Relaxed structures from a DFT study of N on O's site next to Zr on In's site in In2O3 (Ia-3)

They can include metastable forms, forms that only their symmetry keeps from distorting, and reference structures, such as a clean host or a free molecule. Many lattices were held, and may come from another functional. Learned potentials proposed many of the starting structures, and made any amorphous part.

A supercell with the defect (31 In, 1 N, 47 O and 1 Zr atoms), relaxed in r2SCAN:
80
Lattice="0 10.157 0 0 0 -10.157 -10.157 0 0" pbc="T T T"
In -2.528 2.188 -10.155
In -7.62 2.887 -10.154
In -5.076 5.068 -10.155
In -2.535 7.268 -10.156
O -6.499 1.33 -9.182
O -3.651 3.733 -9.185
O -8.693 6.427 -9.227
O -1.428 8.804 -9.172
O -6.091 8.7 -8.864
O -0.946 1.398 -8.829
O -9.194 3.668 -8.809
O -4.112 6.504 -8.815
O -3.733 0.965 -8.729
O -6.42 4.108 -8.731
O -1.331 6.041 -8.723
O -8.783 9.135 -8.684
In -5.076 2.535 -7.957
In -0.019 7.615 -7.945
In -7.275 0.01 -7.598
In -7.963 5.062 -7.607
In -2.885 5.076 -7.612
In -2.187 10.154 -7.618
In -0.004 2.534 -7.278
In -5.076 7.62 -7.277
O -8.82 0.974 -6.506
O -1.343 4.109 -6.503
O -6.419 6.044 -6.501
O -3.741 9.188 -6.512
O -6.047 1.428 -6.409
O -4.115 3.653 -6.417
O -9.189 6.486 -6.447
O -0.975 8.731 -6.413
O -1.429 1.343 -6.05
O -6.487 8.81 -6.066
O -8.735 3.731 -6.04
O -3.653 6.419 -6.041
In -0.003 0.001 -5.077
In -7.629 2.187 -5.063
In -2.539 2.884 -5.075
In -5.078 5.078 -5.073
In -0.003 5.078 -5.075
In -7.622 7.272 -5.088
In -2.532 7.962 -5.073
In -5.08 10.155 -5.076
O -8.73 8.818 -4.175
O -3.663 1.344 -4.114
O -6.502 3.732 -4.111
O -1.412 6.428 -4.1
O -9.196 1.426 -3.736
O -0.971 3.653 -3.735
O -8.809 6.038 -3.674
O -6.046 6.502 -3.717
O -4.109 8.734 -3.744
O -1.345 9.194 -3.658
O -6.433 0.95 -3.639
O -3.74 4.111 -3.65
In -5.087 2.534 -2.883
In -10.135 7.631 -2.849
In -2.878 0.007 -2.547
In -7.279 5.077 -2.547
In -2.197 5.076 -2.539
In -7.982 10.128 -2.531
In -10.153 2.541 -2.19
In -5.053 7.62 -2.2
O -1.352 0.98 -1.434
O -8.817 4.133 -1.421
O -3.764 6.042 -1.423
O -6.369 9.164 -1.407
O -4.113 1.431 -1.341
O -6.05 3.667 -1.342
O -1.003 6.473 -1.335
N -9.111 8.681 -1.302
O -8.734 1.375 -0.957
O -1.429 3.732 -0.963
O -3.627 8.819 -0.966
O -6.545 6.437 -0.923
In -5.056 0.006 -0.002
In -0.011 5.073 -0.002
Zr -7.651 7.966 -0.022
In -0.003 10.113 -0.046

A supercell with the defect (31 In, 1 N, 47 O and 1 Zr atoms), relaxed in HSE06:
80
Lattice="0 10.157 0 0 0 -10.157 -10.157 0 0" pbc="T T T"
In -2.529 2.19 -10.155
In -7.62 2.886 -10.154
In -5.077 5.07 -10.152
In -2.534 7.27 -10.156
O -6.496 1.329 -9.175
O -3.651 3.734 -9.178
O -8.69 6.43 -9.226
O -1.427 8.804 -9.167
O -6.097 8.696 -8.866
O -0.952 1.395 -8.831
O -9.187 3.672 -8.811
O -4.105 6.502 -8.814
O -3.734 0.97 -8.73
O -6.419 4.102 -8.73
O -1.327 6.046 -8.723
O -8.781 9.132 -8.684
In -5.075 2.535 -7.953
In -0.018 7.615 -7.944
In -7.276 0.011 -7.596
In -7.96 5.063 -7.607
In -2.88 5.075 -7.611
In -2.189 10.153 -7.619
In -0.003 2.533 -7.283
In -5.074 7.618 -7.278
O -8.821 0.981 -6.506
O -1.341 4.102 -6.502
O -6.417 6.049 -6.497
O -3.742 9.182 -6.512
O -6.053 1.427 -6.406
O -4.108 3.654 -6.414
O -9.183 6.482 -6.45
O -0.98 8.731 -6.414
O -1.429 1.341 -6.058
O -6.483 8.811 -6.073
O -8.736 3.731 -6.046
O -3.652 6.416 -6.046
In -0.003 0 -5.079
In -7.63 2.19 -5.061
In -2.539 2.88 -5.074
In -5.078 5.078 -5.07
In -0.003 5.077 -5.075
In -7.622 7.274 -5.091
In -2.53 7.959 -5.073
In -5.08 10.155 -5.075
O -8.729 8.82 -4.178
O -3.666 1.343 -4.108
O -6.502 3.732 -4.103
O -1.409 6.427 -4.094
O -9.192 1.425 -3.738
O -0.978 3.653 -3.736
O -8.809 6.045 -3.68
O -6.051 6.501 -3.716
O -4.103 8.734 -3.744
O -1.344 9.188 -3.662
O -6.432 0.954 -3.637
O -3.742 4.105 -3.649
In -5.089 2.534 -2.878
In -10.133 7.632 -2.846
In -2.875 0.007 -2.549
In -7.284 5.08 -2.546
In -2.201 5.076 -2.539
In -7.984 10.127 -2.531
In -10.153 2.542 -2.192
In -5.054 7.622 -2.201
O -1.352 0.986 -1.436
O -8.82 4.129 -1.422
O -3.768 6.049 -1.421
O -6.37 9.157 -1.4
O -4.109 1.43 -1.339
O -6.056 3.672 -1.34
O -1.01 6.468 -1.333
N -9.11 8.687 -1.303
O -8.734 1.379 -0.962
O -1.429 3.732 -0.969
O -3.626 8.82 -0.973
O -6.55 6.44 -0.924
In -0.005 10.113 -0.051
In -5.055 0.005 -0.002
In -0.011 5.073 -0.003
Zr -7.654 7.968 -0.02

A supercell with the defect (31 In, 1 N, 47 O and 1 Zr atoms), relaxed in PBEsol:
80
Lattice="0 10.157 0 0 0 -10.157 -10.157 0 0" pbc="T T T"
In -2.526 2.186 -10.154
In -7.621 2.887 -10.154
In -5.077 5.068 -10.154
In -2.534 7.267 -10.156
O -6.496 1.329 -9.179
O -3.652 3.732 -9.182
O -8.689 6.43 -9.232
O -1.425 8.803 -9.171
O -6.098 8.696 -8.869
O -0.946 1.392 -8.83
O -9.191 3.67 -8.809
O -4.109 6.501 -8.814
O -3.733 0.967 -8.731
O -6.421 4.104 -8.732
O -1.33 6.043 -8.724
O -8.78 9.133 -8.685
In -5.075 2.534 -7.957
In -0.018 7.615 -7.947
In -7.275 0.012 -7.597
In -7.964 5.062 -7.608
In -2.885 5.076 -7.611
In -2.187 10.153 -7.619
In -0.005 2.534 -7.279
In -5.075 7.62 -7.278
O -8.821 0.979 -6.504
O -1.343 4.106 -6.501
O -6.419 6.047 -6.499
O -9.187 6.483 -6.45
O -3.742 9.186 -6.511
O -6.05 1.427 -6.408
O -4.113 3.656 -6.416
O -0.978 8.733 -6.414
O -1.429 1.344 -6.054
O -6.485 8.81 -6.072
O -8.738 3.731 -6.042
O -3.654 6.419 -6.043
In -0.004 0.001 -5.078
In -7.631 2.188 -5.061
In -2.54 2.885 -5.075
In -5.079 5.079 -5.072
In -0.003 5.079 -5.075
In -7.622 7.272 -5.091
In -2.531 7.963 -5.073
In -5.081 10.156 -5.076
O -8.731 8.819 -4.176
O -3.667 1.345 -4.112
O -6.502 3.733 -4.107
O -1.408 6.43 -4.096
O -9.195 1.424 -3.735
O -0.974 3.655 -3.735
O -3.741 4.109 -3.651
O -8.808 6.043 -3.677
O -6.049 6.501 -3.715
O -4.106 8.736 -3.743
O -1.344 9.191 -3.66
O -6.434 0.951 -3.64
In -5.089 2.534 -2.883
In -10.132 7.634 -2.847
In -2.878 0.008 -2.549
In -7.28 5.08 -2.545
In -2.197 5.076 -2.54
In -7.984 10.126 -2.531
In -10.153 2.542 -2.189
In -5.054 7.621 -2.199
O -1.351 0.981 -1.433
O -8.818 4.131 -1.419
O -3.765 6.045 -1.421
O -6.373 9.158 -1.403
O -4.11 1.43 -1.342
O -6.054 3.67 -1.343
O -1.005 6.472 -1.335
N -9.106 8.681 -1.301
O -8.734 1.373 -0.959
O -1.428 3.732 -0.966
O -3.628 8.818 -0.969
O -6.547 6.439 -0.917
In -5.056 0.006 -0.004
In -0.01 5.074 -0.002
Zr -7.644 7.967 -0.015
In -0.001 10.109 -0.049

A supercell with the defect (31 In, 1 N, 47 O and 1 Zr atoms), relaxed in RPBE:
80
Lattice="0 10.157 0 0 0 -10.157 -10.157 0 0" pbc="T T T"
In -2.525 2.184 -10.153
In -7.62 2.888 -10.154
In -5.075 5.067 -10.155
O -6.507 1.324 -9.184
O -3.64 3.737 -9.186
O -8.677 6.423 -9.232
O -1.437 8.808 -9.175
O -6.094 8.686 -8.873
O -0.939 1.402 -8.836
O -9.195 3.66 -8.815
O -4.114 6.512 -8.821
O -3.738 0.962 -8.719
O -6.414 4.109 -8.721
O -1.324 6.038 -8.714
O -8.787 9.137 -8.679
In -5.075 2.534 -7.958
In -0.017 7.616 -7.948
In -7.275 0.012 -7.598
In -7.964 5.062 -7.608
In -2.887 5.076 -7.612
In -2.184 10.154 -7.618
In -0.006 2.534 -7.278
In -5.076 7.621 -7.279
O -8.828 0.974 -6.515
O -1.338 4.111 -6.512
O -6.412 6.042 -6.511
O -3.747 9.191 -6.522
O -6.047 1.439 -6.403
O -4.117 3.645 -6.411
O -9.19 6.493 -6.443
O -0.972 8.723 -6.407
O -6.496 8.815 -6.067
O -1.441 1.339 -6.049
O -8.727 3.736 -6.037
O -3.644 6.414 -6.04
In -0.005 0.003 -5.077
In -7.631 2.185 -5.06
In -2.54 2.887 -5.074
In -5.079 5.079 -5.073
In -0.003 5.079 -5.075
In -7.621 7.27 -5.09
In -2.532 7.964 -5.073
In -5.082 10.156 -5.076
O -8.719 8.826 -4.178
O -3.656 1.34 -4.116
O -6.513 3.738 -4.113
O -1.419 6.424 -4.101
O -9.2 1.434 -3.739
O -0.969 3.643 -3.74
O -8.815 6.04 -3.666
O -6.046 6.512 -3.722
O -4.111 8.725 -3.75
O -6.428 0.946 -3.628
O -3.747 4.114 -3.64
O -1.339 9.195 -3.648
In -5.09 2.534 -2.884
In -10.132 7.635 -2.849
In -2.88 0.008 -2.548
In -7.278 5.081 -2.545
In -2.195 5.076 -2.54
In -7.985 10.124 -2.528
In -10.152 2.542 -2.187
In -5.054 7.621 -2.198
O -1.345 0.977 -1.443
O -8.823 4.135 -1.43
O -3.769 6.039 -1.432
O -6.37 9.163 -1.414
O -4.114 1.442 -1.335
O -6.049 3.659 -1.337
O -0.999 6.484 -1.332
N -9.109 8.668 -1.295
O -8.722 1.366 -0.955
O -1.438 3.738 -0.962
O -3.618 8.824 -0.965
O -6.556 6.433 -0.916
In -5.057 0.004 -0.002
In -0.01 5.075 -0.002
In -2.535 7.265 0.001
Zr -7.648 7.965 -0.019
In 0 10.106 -0.049
